[r²SCAN] barium gold silicide Ba₂AuSi [R3m, no. 160]: resistivity from phonons at 300 K (in the basal plane) = 40.98 μΩ cm, resistivity from phonons at 300 K (along c) = 147.4 μΩ cm, electron-phonon coupling constant λ = 0.346, electrons' mean free path at 300 K = 7.293 nm
[GGA-PBEsol] intermetallic Ta₄Rh₃Au₅ [Cm, no. 8]: bulk modulus = 227 GPa
[GGA-PBEsol] FHLa₂SeTe [Imm2, no. 44]: transverse speed of sound in a polycrystal = 2.626 km/s, elastic Debye temperature = 313.2 K
[r2SCAN+rVV10] PtS₂Te₂Ti [P3m1, no. 156]: volume = 23.4 Å³ per atom
[r²SCAN] ScAlN2 [P3m1], at 5 GPa: change in volume = -2.779 %
[rVV10] Bi₄Sb₂Se₃ [P3̄m1, no. 164]: bulk modulus = 43 GPa
[r²SCAN] scandium gallium aluminum nitride Sc₃GaAlN₅ [R3m, no. 160], uniaxial [0001] strain of +3%: static dielectric constant = 11.7
[PET-OMat-S (machine-learned potential)] intermetallic AlIrZn₂ [I4̄m2, no. 119]: lowest optical phonon at the zone centre (negative if imaginary) = 104.5 cm⁻¹